First-principles data

wurtzite BeO in P63mc, Ge on Be's site, neutral | r2SCAN + T-matrix (remark: not checked against measurements) | lowest frequency of resonant phonon scattering, identified from phase shifts, sharp or broad 2.9 THz
wet chemical oxidation of the Si-Si bond of Si(SiH3)F2-SiH3 (Si cluster model) with aqueous H2O2, no further explicit waters, etchant at 1 mol/L, one-step oxidation | LC-ωPBE-D3(BJ)/SMD//B3LYP-D4 (remark: this method missed its lab check; the change with temperature is unreliable; a closed shell was kept, though an open one is lower) | base-10 logarithm of the per-bond Eyring rate in s⁻¹ at 80 °C and an etchant concentration of 1 mol L⁻¹ -12.8
boron phosphide in F-43m, cleavage along the (100) plane, cut between atomic planes 1.13 Å apart, with P outermost on one side and B on the other | r2SCAN (remark: on a k-mesh that may miss the band edges) | calculated bandgap at a rigid opening displacement of 1.4 Å 0.00 eV | calculated bandgap at a rigid opening displacement of 1.9 Å 0.00 eV | calculated bandgap at a rigid opening displacement of 2.6 Å 0.00 eV | calculated bandgap at a rigid opening displacement of 3.6 Å 0.00 eV
wurtzite GaN in P63mc, Cd on Ga's site next to Mg on Ga's site, charge -1, spin 1/2, about Cs symmetry, nucleus: Ga with 4 N at 1.92 to 1.97 Å, 4.43 Å from the atom with the most spin, mean of 2 alike | HSE06 (remark: the isotropic part lacks core polarization) | gallium-69 hyperfine parameter along the principal axis of weakest coupling -6.98 MHz | intermediate-magnitude principal value of the ⁶⁹Ga hyperfine tensor -9.68 MHz | principal value of A(⁶⁹Ga) with the greatest magnitude -10.0 MHz
Al(C2H5)(NH2)2 + NH3 → Al(NH2)3 + C2H6 (gas-phase protonolysis) | ωB97X-D3(BJ) | length of the reacting Al–C bond in the first reactant 1.95 Å | Al–C Mayer bond order in the first reactant (reacting bond) 1.04 | net charge on the Al atom in reactant 1 by Hirshfeld partitioning 0.57 e | separation between the H and N atoms of the second reactant's reacting bond 1.01 Å | H–N Mayer bond order in the second reactant (reacting bond) 1.00
Sn_In near the a-Al2O3/a-In3GaZn2O8 interface, 2.4 Å into the amorphous In3GaZn2O8 from interface 1, at a site bonded to 5 O | TASK (remark: one site in one model; shallow levels aren't counted) | stable charge q between the valence and conduction band edges of a-In3GaZn2O8 1 e
monoclinic HfO2 in P21/c, Ti on Hf's site next to interstitial Li, net spin 1 μB at charge +2 and 0 μB at charge +1 | r2SCAN (remark: the same atoms are lower as another defect; one charge would lose its carrier to a band; from an extrapolated curve; such values missed their lab check) | reorganisation energy λ for q = +2, starting at the q = +1 equilibrium geometry 0.78 eV | Huang–Rhys factor on the q = +2 potential energy surface, starting from the q = +1 structure 26
MgF2(110), reaction Mg* + F* + CH3COOH(g) → Mg(CH3COO)* + HF(g) at a top Mg atom (originally bonded to 5 F), 1.58 nm² cell | HSE06-D3(BJ)//r2SCAN+rVV10 (remark: not checked against measurements) | reaction energy of ligand uptake -0.48 eV